1. Na-Mg-Nd-Hg compound NaMgNdHg (F-43m), uniaxial [001] strain of +2%, laterally clamped: SevenNet-l3i5 (machine-learned potential) (remark: not the ground state) ΔE vs. the undeformed cell 1.235 meV per atom, longitudinal stress in uniaxial tension (+) or compression (−) 0.719 GPa